{"formula": "Sb2Te3", "sg": "R-3m", "case": "at 4 GPa", "xc": "PBE+D3", "lowest optical phonon at the zone centre (negative if imaginary) [cm⁻¹]": 63.56}
{"formula": "Cu3NbO4", "sg": "P-43m", "xc": "MACE-MPA-0+D3(BJ) (machine-learned potential)", "lowest optical phonon at the zone centre (negative if imaginary) [cm⁻¹]": -109.8}